{"formula": "NiTe₂Se₂", "sg": "C2/m", "xc": "r2SCAN+rVV10", "overall nucleus-to-nucleus thickness of the 2D sheet [Å]": 3.53, "interlayer spacing in the crystal [Å]": 6.43, "nearest atom-pair distance across the interlayer gap [Å]": 3.80}
{"formula": "Sr₂O(OH)₂", "sg": "P3̄m1", "xc": "r2SCAN+rVV10", "overall nucleus-to-nucleus thickness of the 2D sheet [Å]": 7.30, "strain ε of the layer when freed from the bulk [%]": 0.4, "interlayer spacing in the crystal [Å]": 8.26, "nearest atom-pair distance across the interlayer gap [Å]": 2.34}
{"formula": "Eu(NH3)2(BH4)2", "sg": "Pbcn", "xc": "r2SCAN+rVV10", "overall nucleus-to-nucleus thickness of the 2D sheet [Å]": 5.96, "interlayer spacing in the crystal [Å]": 6.18, "nearest atom-pair distance across the interlayer gap [Å]": 2.22}
{"formula": "Sr₂NiCu", "sg": "R3m", "xc": "r2SCAN+rVV10", "overall nucleus-to-nucleus thickness of the 2D sheet [Å]": 3.84, "strain ε of the layer when freed from the bulk [%]": 0.9, "interlayer spacing in the crystal [Å]": 7.80, "nearest atom-pair distance across the interlayer gap [Å]": 4.54}